TiO2/GeO2 superlattice (rutile phase, (110) stacking), 3 and 1 cation planes in turn, stress-free, space group Pmmm by r2SCAN+rVV10 (remark: not checked against measurements) → mean distance between titanium and its coordinating neighbours 1.945 angstrom, smallest nearest-neighbor distance around Ti 1.930 angstrom, ECoN(Ti) 6, largest titanium shift from the ideal position 0.04 angstrom, mean distance between germanium and its coordinating neighbours 1.917 angstrom, smallest nearest-neighbor distance around Ge 1.898 angstrom